HfPdSn (space group P63mc) | r²SCAN+SOC | electronic density of states near the Fermi level (within about 0.4 eV) 0.221 states/eV per atom
A15 AuNb3, La_Nb, 4.17% La doping | r2SCAN | electronic density of states near the Fermi level (within about 0.4 eV) 1.026 states/eV per atom
BaPd6Sb4 (space group P-6m2), neutral Sb-on-Pd antisite (11-fold site), 33-atom cell | r2SCAN | electronic density of states near the Fermi level (within about 0.4 eV) 0.407 states/eV per atom
Rh3Zn (space group I4/mmm), neutral O_i, calculated in a cell of 32 atoms | HSE06 | electronic density of states near the Fermi level (within about 0.4 eV) 0.501 states/eV per atom
IrN3Sr3 (space group P63/m), O_N, 1/12 substitution | HSE06 | electronic density of states near the Fermi level (within about 0.4 eV) 0.285 states/eV per atom
B20 PtAl (space group P213), Si substituting for Pt, 12.5% Si | optB88-vdW | electronic density of states near the Fermi level (within about 0.4 eV) 0.268 states/eV per atom
L12 Ni3Ge (space group Pm-3m), Cu substituting for Ge, 1 in 8 | optB86b-vdW | electronic density of states near the Fermi level (within about 0.4 eV) 0.968 states/eV per atom | spin polarization P close to the Fermi level -4.55 % | total magnetization of the cell 0.979 Bohr magnetons | maximum atom-resolved spin moment 0.047 Bohr magnetons
NbS8W3 (space group Pm), Bi_S (site 7 of 8), 1/32 substitution | r2SCAN | electronic density of states near the Fermi level (within about 0.4 eV) 0.255 states/eV per atom
CaSr3Pd (space group Fmm2) | OFR2 | electronic density of states near the Fermi level (within about 0.4 eV) 0.733 states/eV per atom
C7Nb2PSi2Ta4 (space group P3m1), long dopant–dopant distance | HISS | electronic density of states near the Fermi level (within about 0.4 eV) 0.339 states/eV per atom
Co4IrTi (space group F-43m) | PBEsol | electronic density of states near the Fermi level (within about 0.4 eV) 1.273 states/eV per atom | spin polarization P close to the Fermi level -51.57 % | maximum atom-resolved spin moment 1.446 Bohr magnetons
Rh4Y3Zr (space group P4/mmm), neutral V_Zr, calculated in a cell of 32 atoms | HSE06 | electronic density of states near the Fermi level (within about 0.4 eV) 0.379 states/eV per atom
Ag4CaLaSi4 (space group P4/mmm), Sb_Si (site 1 of 2), 1/16 substitution | HSE06 | electronic density of states near the Fermi level (within about 0.4 eV) 0.221 states/eV per atom
PdYZn (space group P31m), Au_Zn, 1/9 substitution | HSE06 | electronic density of states near the Fermi level (within about 0.4 eV) 0.547 states/eV per atom
Al7CoTa2Ti2 (space group Imm2), neutral V_Ti (site 1 of 2), calculated in a cell of 24 atoms | r2SCAN | electronic density of states near the Fermi level (within about 0.4 eV) 0.449 states/eV per atom | spin polarization P close to the Fermi level -6.45 % | total magnetization of the cell 2.881 Bohr magnetons | maximum atom-resolved spin moment 1.557 Bohr magnetons
Mn4RhTa (space group F-43m), vanadium at the Mn position, 1/16 substitution | LDA (remark: doubtful: the average over energy may be far from the value at the Fermi level itself, and can even change the other way) | electronic density of states near the Fermi level (within about 0.4 eV) 1.274 states/eV per atom
YbNi4B (space group P6/mmm) | HSE06 | electronic density of states near the Fermi level (within about 0.4 eV) 0.610 states/eV per atom
Al3C4FeLa4N4 (space group I-42m) | rMS-RPBEl | electronic density of states near the Fermi level (within about 0.4 eV) 0.220 states/eV per atom | spin polarization P close to the Fermi level -56.80 % | maximum atom-resolved spin moment 1.907 Bohr magnetons
tetragonal CuO2Sr, Y_Sr, 1/8 substitution | HSE12s | electronic density of states near the Fermi level (within about 0.4 eV) 0.131 states/eV per atom
Ba2CuO4Zn (space group P4/mmm) | PBEsol | electronic density of states near the Fermi level (within about 0.4 eV) 0.099 states/eV per atom
GaMnPd14 (space group P4/mmm), Cd_Pd (site 2 of 5), 1/28 substitution | HISS | electronic density of states near the Fermi level (within about 0.4 eV) 0.335 states/eV per atom | spin polarization P close to the Fermi level -30.38 % | maximum atom-resolved spin moment 4.511 Bohr magnetons
BaPd4SnP2 (space group P4/mmm), neutral Ba vacancy, 32-atom cell | HSE03 | electronic density of states near the Fermi level (within about 0.4 eV) 0.496 states/eV per atom
V4C3 (space group Cmmm), neutral V vacancy (4-fold site), 28-atom cell | HSE06 | electronic density of states near the Fermi level (within about 0.4 eV) 0.420 states/eV per atom
In3Ga3Se8 (space group R-3m), neutral Ga vacancy (6-fold site), 28-atom cell | r2SCAN | electronic density of states near the Fermi level (within about 0.4 eV) 0.107 states/eV per atom